DFT results

When HCOOH* → COOH* + H*, Ru(10-15), 1.2 chd nm⁻² precoverage (1.69 nm² cell, chd: 1,3-cyclohexadiene) is calculated with RPBE//rev-vdW-DF2 (remark: any barrier to entering the layer is left out; the saddle is mainly another motion than the bond's breaking), the energy of the transition state relative to the gas-phase reactant is -0.24 eV.